DFT results

orthorhombic InCuOTe (space group Pmm2), at a pressure of 1 GPa by PBEsol → average volume per atom 20.1 A^3/atom